DFT results

DyCr6Ge6 in Amm2
functional: r²SCAN
crystal elongation from the Wulff construction: 1.11
flatness of the Wulff construction: 1.041
percentage area of the main crystallographic form in the equilibrium habit: 25 %
Wulff-averaged surface energy: 1.33 J m-2
energy of formation of a 5 nm nanocrystal: -0.030 eV atom⁻¹
Wulff shape sphericity Ψ: 0.95

HgCd3 in P63/mmc
functional: r2SCAN, with faces that a learned potential relaxed and DFT didn't
E_f (5 nm NP, from slabs relaxed by MLIP, not DFT): 0.123 eV atom⁻¹

MoIn31P32 in P-43m
functional: r2SCAN+rVV10
remark: the magnetic order is undecided
net spin moment: 0.02 Bohr magnetons per atom

BeCdSn2P4 in I-4
functional: HSE06
calculated smallest direct band-gap energy Eg,dir: 1.59 eV
calculated band gap with SOC: 1.55 eV